Calculated properties

At the LC-ωPBE-D3(BJ)/SMD//B3LYP-D4 level, the aqueous cleavage of the B-O bond of BF2-OSi(OH)3 (a cluster model of borosilicate glass) by HF2⁻ (3 further explicit waters, etchant at 1 mol/L, associative path) (remark: this method missed its lab check) shows a Gibbs energy of the addition intermediate at 25 °C measured from the isolated reactants of -64.8 kJ/mol and a Gibbs energy ΔG of the post-reactive complex relative to the reactants at infinite separation (25 °C) of -76.4 kJ/mol.